HSE06 (relaxed in HSE06) run on an O vacancy holding one H in amorphous Ga-Sn oxide (Ga:Sn = 1:1), mean over sites (remark: a learned potential made the glass; not checked against measurements) finished: reaction energy (eV/H) for vacancy filling from gaseous H2, empty q = 0, filled q = +1, Fermi level pinned at the CBM, negative = favorable = -0.15 eV, reaction energy (eV/H) for vacancy filling from gaseous H2, empty q = +2, filled q = +1, Fermi level pinned at the CBM, negative = favorable = -0.53 eV
HSE06 run on an O vacancy holding one H in amorphous Sn-Zn oxide (Sn:Zn = 1:2), mean over sites (remark: a learned potential made the glass; not checked against measurements) finished: reaction energy (eV/H) for vacancy filling from gaseous H2, empty q = 0, filled q = +1, Fermi level pinned at the CBM, negative = favorable = -0.04 eV, reaction energy (eV/H) for vacancy filling from gaseous H2, empty q = +2, filled q = +1, Fermi level pinned at the CBM, negative = favorable = -0.72 eV